crystal, case, method, average distance from the Zn adatom to its bonded host neighbors [Å], average Zn–substrate bond length for Zn incorporated in the top layer [Å]
clean InP (110) facet, "reaction Zn (adatom) + In (top layer) → Zn (top layer) + In (adatom) (incorporation of an adatom), slab model with a 1.47 nm² lateral cell", r²SCAN+rVV10, 2.54, 2.32